DFT results

Ti2N2O in #1, V_{O}⁰ defect (site 1 of 3), 30-atom supercell, elemental reference states by GGA-PBEsol (remark: doubtful: it relaxed to a cell whose proportions differ from the given one's by over 8%) => defect formation enthalpy ΔHf 4.2 eV
Hf4BaS8 in #166, V_{Hf}⁰ defect (site 2 of 2), 26-atom supercell, elemental reference states by PET-OMat-S (machine-learned potential) => defect formation enthalpy ΔHf 5.6 eV
Zn4HgS2Te3 in #160, V_{S}⁰ defect (site 1 of 2), 40-atom supercell, elemental reference states by rMS-RPBEl (remark: doubtful: it includes the strain energy of another functional's geometry) => defect formation enthalpy ΔHf 3.3 eV
NbTiCAs in #186, As_{i}⁰ defect, 32-atom supercell, elemental reference states by DFT-LDA (remark: doubtful: it includes the strain energy of another functional's geometry) => defect formation enthalpy ΔHf 5.0 eV
BiGaMg2O6 in #146, V_{Bi}⁰ defect, 40-atom supercell, elemental reference states by GGA-PBEsol => defect formation enthalpy ΔHf 9.7 eV
Nb2Rh9Zn in P4/mmm, neutral Rh vacancy (site 1 of 4), 48-atom cell, from the pure elements by r²SCAN => defect formation enthalpy ΔHf 2.1 eV
SnSi10C in Pm, neutral Si-on-C antisite, 72-atom cell, from the pure elements by GGA-PBEsol => defect formation enthalpy ΔHf -1.6 eV
AuNaGe in #44, V_{Ge}⁰ defect, 24-atom supercell, elemental reference states by r²SCAN => defect formation enthalpy ΔHf 1.3 eV
VTaO5 in #26, Cu_{i}⁰ defect, 28-atom supercell, elemental reference states by HSE (remark: doubtful: it includes the strain energy of another functional's geometry) => defect formation enthalpy ΔHf 0.9 eV
Ga8Te4Se3S in P1, neutral Se vacancy (site 3 of 3), 32-atom cell, from the pure elements by HSE06+D3(BJ) (remark: doubtful: it includes the strain energy of another functional's geometry) => defect formation enthalpy ΔHf 3.4 eV
InY6Te5 in #12, V_{Y}⁰ defect (site 1 of 2), 36-atom supercell, elemental reference states by r2SCAN+SOC (remark: doubtful: it includes the strain energy of another functional's geometry) => defect formation enthalpy ΔHf 1.2 eV
InBa2Te4 in #11, V_{In}⁰ defect, 28-atom supercell, elemental reference states by HSE (remark: doubtful: it includes the strain energy of another functional's geometry) => defect formation enthalpy ΔHf 3.2 eV
hexagonal CdLiBO3, V_{Cd}⁰ defect, 36-atom supercell, elemental reference states by MACE-MPA-0 (machine-learned potential) => defect formation enthalpy ΔHf 4.0 eV
Pt2SnNbS8 in #12, Sn_{Pt}⁰ defect, 24-atom supercell, elemental reference states by PET-OMAD-S (machine-learned potential) (remark: doubtful: it includes the strain energy of another functional's geometry) => defect formation enthalpy ΔHf -0.2 eV
PtSn2HfS8 in #156, Sn_{S}⁰ defect (site 7 of 8), 36-atom supercell, elemental reference states by optPBE-vdW (remark: doubtful: it includes the strain energy of another functional's geometry) => defect formation enthalpy ΔHf 1.5 eV
Al2Pd2Ti3 in #166, C_{i}⁰ defect, 28-atom supercell, elemental reference states by r2SCAN+D3(BJ) (remark: doubtful: it includes the strain energy of another functional's geometry) => defect formation enthalpy ΔHf 0.3 eV
NaHCN2 in #57, N_{C}⁰ defect, 40-atom supercell, elemental reference states by DFT-LDA (remark: doubtful: it includes the strain energy of another functional's geometry) => defect formation enthalpy ΔHf 1.8 eV
Hf3Zr3CN5 in Pmm2, neutral Hf-on-Zr antisite (site 3 of 3), 24-atom cell, from the pure elements by HSE (remark: doubtful: it includes the strain energy of another functional's geometry) => defect formation enthalpy ΔHf 0.2 eV
AlGaPSb in #156, V_{P}⁰ defect (site 2 of 3), 48-atom supercell, elemental reference states by MS-PBEl (remark: doubtful: it includes the strain energy of another functional's geometry) => defect formation enthalpy ΔHf 2.4 eV
Zn5MgS3Te3 in #156, V_{Te}⁰ defect (site 3 of 3), 36-atom supercell, elemental reference states by HSE (remark: doubtful: it includes the strain energy of another functional's geometry) => defect formation enthalpy ΔHf 2.3 eV
Au7Pd5Ba in #5, V_{Au}⁰ defect (next to 7 Au, 1 Ba and 6 Pd), 26-atom supercell, elemental reference states by PET-OMat-S (machine-learned potential) => defect formation enthalpy ΔHf 0.9 eV
Hf5Zr3C8 in P3m1, neutral Zr vacancy (site 2 of 3), 48-atom cell, from the pure elements by MS-PBEl (remark: doubtful: it includes the strain energy of another functional's geometry) => defect formation enthalpy ΔHf 8.0 eV
Zn4Mg6Sr in #187, V_{Zn}⁰ defect (9-fold site), 33-atom supercell, elemental reference states by HSE (remark: doubtful: it includes the strain energy of another functional's geometry) => defect formation enthalpy ΔHf 0.6 eV
KH2N in #18, V_{H}⁰ defect, 32-atom supercell, elemental reference states by r²SCAN => defect formation enthalpy ΔHf 2.3 eV
AuLaBaTe3 in #11, Ba_{La}⁰ defect, 24-atom supercell, elemental reference states by PBEsol+D3(BJ) (remark: doubtful: it includes the strain energy of another functional's geometry) => defect formation enthalpy ΔHf 0.7 eV
Ca2BaAs2O8 in #148, V_{O}⁰ defect (2-fold site), 26-atom supercell, elemental reference states by HSE (remark: doubtful: it includes the strain energy of another functional's geometry) => defect formation enthalpy ΔHf 2.7 eV
SnZnSc in #62, V_{Sn}⁰ defect, 24-atom supercell, elemental reference states by DFT-LDA (remark: doubtful: it includes the strain energy of another functional's geometry) => defect formation enthalpy ΔHf 1.8 eV
SrRhGe2Si in I4mm, neutral Si-on-Ge antisite, 25-atom cell, from the pure elements by r2SCAN+D3(BJ) (remark: doubtful: it includes the strain energy of another functional's geometry) => defect formation enthalpy ΔHf 0.0 eV
AlGa2InP4 in #1, V_{Ga}⁰ defect (site 2 of 2), 48-atom supercell, elemental reference states by HSE (remark: doubtful: it includes the strain energy of another functional's geometry) => defect formation enthalpy ΔHf 5.7 eV
Pt2YB2C in #139, C_{i}⁰ defect, 30-atom supercell, elemental reference states by SCAN (remark: doubtful: it includes the strain energy of another functional's geometry) => defect formation enthalpy ΔHf 2.7 eV
Hf4Zr3C7 in R3m, neutral Hf vacancy (site 2 of 4), 42-atom cell, from the pure elements by WC (remark: doubtful: it includes the strain energy of another functional's geometry) => defect formation enthalpy ΔHf 9.9 eV
Ge6Si5C3 in #8, V_{Si}⁰ defect (site 5 of 5), 28-atom supercell, elemental reference states by SOGGA11 (remark: doubtful: it includes the strain energy of another functional's geometry) => defect formation enthalpy ΔHf 1.4 eV